Simulation summary

Formula  Space group  System  Functional  Remark  Result
WGe$_{2}$  Pnma  geometry optimized at the r²SCAN level, axis convention b < a < c  PBEsol  -  specific Sharvin conductance, (111) plane 0.136 ×10¹⁵ S/m²
diamond-structure Ge (Fd-3m) in which Te replaces 1.56% of the atoms (N_Te = 6.8×10²⁰ cm⁻³)  -  neutral dopants in a periodic supercell, undoped r2SCAN lattice parameters, without SOC, CBM taken at L  HSE06 on r2SCAN geometries  not checked against measurements  E$_{c}$(Γ) − E$_{CBM}$ in the undoped host -0.042 eV; dopant-induced change in the offset of the zone-center conduction valley from the band edge 0.053 eV; conduction valley offset ΔE$_{Δ}$ from the band edge at k/k$_{X}$ = 0.81 in the undoped crystal 0.322 eV; change with doping in the height above the conduction band edge of the valley lying 0.81 of the way from Γ to X -0.071 eV
amorphous gallium-zinc oxide (5:1 Ga:Zn)  -  O atom (bonded to 3 Ga; 3.48 Å from the defect) at an O vacancy (charge +2; the missing O was bonded to 1 Ga and 2 Zn; nearest metals Ga at 2.3 Å, Zn at 2.9 Å, Ga at 2.9 Å, Zn at 2.9 Å and Ga at 3.3 Å)  r2SCAN  not checked against measurements; a learned potential made the glass; without the cell's charged background, about 0.2 eV higher per unit of positive charge; with the core hole its sign may differ  ΔE$_{B}$(O 1s, initial state) with respect to the pristine-film O average 0.06 eV; O 1s BE shift (initial state only, same atom, defective minus pristine) -0.02 eV
non-crystalline In–Ga–Zn oxide with [In]:[Ga]:[Zn] = 5:1:6  -  Zn atom (bonded to 4 O; to 5 O without the defect; 3.67 Å from the defect) at an O vacancy (charge 0; the missing O was bonded to 1 In, 1 Ga and 2 Zn; nearest metals Ga at 1.5 Å, In at 2.0 Å, Zn at 2.1 Å, Zn at 2.8 Å and Zn at 2.9 Å)  HSE06 on r2SCAN geometries  such values missed their lab check; a learned potential made the glass  ⁶⁷Zn quadrupole coupling constant (C_Q) 18.6 MHz
amorphous SiO$_{2}$ with 4.1×10¹⁴ OH/cm²  -  reaction O-[C4H12NSi]* + MoOF4 → O-MoOF3* + [C4H12NSi]F at a full inhibitor layer of bis(dimethylamino)dimethylsilane (bound by SiMe2(NMe2)2 + H* → SiC4H12N* + C2H7N; 2.1 per nm²), less one molecule per cell,, 1.45 nm² of surface per supercell  optB88-vdW//r2SCAN+rVV10  not checked against measurements; an unconfirmed saddle; one patch of a glass that a learned potential made; the reference layer relaxed to a lower form; the slab has a lower form  E$_{TS}$ relative to the separated reactants 0.39 eV
tetragonal rutile SnO$_{2}$  -  K$_{Sn}$ defect  r2SCAN with HSE06 band edges + a polaron self-interaction correction  an unsure finite-size correction  zero-phonon line for electron capture in charge state -2 0.61 eV; d$_{FC}$ (electron capture, initial charge state -2) 1.07 eV; average vibrational quantum for electron capture by a centre of charge -2 51 meV; Huang–Rhys factor (lower bound) for electron capture in the -2 charge state 21.1; classical barrier for nonradiative electron capture in the -2 charge state 0.05 eV
monoclinic HfO$_{2}$  -  Sr$_{Hf}$ defect, N↑ − N↓ equivalent to 1 μB at q = +1 and 0 μB at q = 0, higher-lying local minimum at q = 0  HISS  this method missed its lab check  (+1/0) thermodynamic transition level above the valence band edge 1.15 eV; (+1/0) thermodynamic transition level below the conduction band edge 5.43 eV
calcium- and titanium-codoped wurtzite Al$_{0.67}$Sc$_{0.33}$N, with 2.08% and 2.08% of cation sites occupied, respectively  -  fully relaxed, single Al$_{30}$Sc$_{16}$TiCaN$_{48}$ SQS  LDA  -  v$_{L}$ along c at constant D 8.37 km s⁻¹